Within r2SCAN+rVV10, the (110) face of rutile-type RhO2 (slab thickness = 12.7 Å) is found to have a density of states within about 0.2 eV of the Fermi level of 0.705 states/eV per atom. The (110) face of B2 AlNi (Pm-3m) (slab thickness = 6.0 Å) was studied in DFT-LDA (remark: doubtful: the k-mesh, or the interpolation on it, may be too coarse), where its density of states within about 0.2 eV of the Fermi level equals 0.455 states/eV per atom. Sn8AuPd (C222) was studied in DFT (PBEsol), where its density of states within about 0.2 eV of the Fermi level equals 0.386 states/eV per atom, its shear modulus (Hill average) equals 22.89 GPa and its Young's modulus (Hill average) equals 61.48 GPa. The (100) face of NbTi2N3 (C2/m) (slab thickness = 12.9 Å) was studied in DFT (PBEsol), where its density of states within about 0.2 eV of the Fermi level equals 0.444 states/eV per atom.